Simulation summary

Crystal, Symmetry, Case, Theory, Remark, Result
W4S3Se5, P3m1, -, DFT (LDA), -, computed smallest direct gap 0.713 eV
β-cristobalite silica, I-42d, sheared by +4.5% between the [110] and [001] axes, DFT-PBEsol, -, energy relative to the unstrained cell 2.164 meV/atom; shear stress 1.044 GPa
HfSTe, R-3m, -, rev-vdW-DF2, doubtful: it includes the strain energy of another functional's geometry, formation energy -1.3 eV per atom
BaAuH3, R3m, -, DFT-PBEsol, -, hole mass (harmonic mean over directions) 1.249 m_e; shear modulus (Hill average) 14.51 GPa; Young's modulus (Hill average) 37.58 GPa; elastic constant C11 66.63 GPa; elastic constant C12 27.75 GPa